Compound & Space group & Method & Remark & Energy relative to the composition-weighted average of FeCo$_{3}$Ga$_{4}$ and FeRu$_{3}$Ga$_{4}$ in their P4/mmm forms [meV atom⁻¹] \\
\hline
tetragonal FeCoRu$_{2}$Ga$_{4}$ & I4mm, No. 107 & BEEF-vdW & doubtful: it includes the strain energy of another functional's geometry & 1.225 \\